First-principles data

oxygen vacancy complexed with NH in the vicinity of the SiO2/InGaZnO4 interface (both amorphous, model 2), 3.2 angstroms inside the InGaZnO4 (amorphous) from interface 1 by DFT-r2SCAN (remark: one site in one model; the passivant doesn't stay bonded at the defect; not checked against measurements) → Eb (positive if bound) relative to an isolated NH radical at fixed charge 0 5.32 eV, binding energy with respect to the gas-phase NH radical (positive when bound) for EF at the conduction band edge of amorphous InGaZnO4 5.32 eV